r2SCAN+U run on Mo3(PO4)4 (P21/c) finished: net magnetization = 0.26 μB/atom
r2SCAN+U run on cubic Sr3LaMn4O12 (Im-3m) finished: net magnetization = 0.00 μB/atom
r2SCAN+rVV10 run on cubic TlAg3VSe4 (P-43m) finished: net magnetization = 0.00 μB/atom
r2SCAN+U run on cubic K4UTa3O12 (Im-3m) finished: net magnetization = 0.00 μB/atom
r2SCAN meta-GGA run on orthorhombic Zr3Mn (Cmcm) finished: net magnetization = 0.00 μB/atom
r2SCAN meta-GGA run on tetragonal K2CrPN4 (I-4) finished: net magnetization = 0.12 μB/atom
r2SCAN meta-GGA run on monoclinic Ba5Sr4Ca4 (Cm) finished: net magnetization = 0.06 μB/atom
r2SCAN meta-GGA run on tetragonal LaMg2InSi (I4mm) finished: net magnetization = 0.06 μB/atom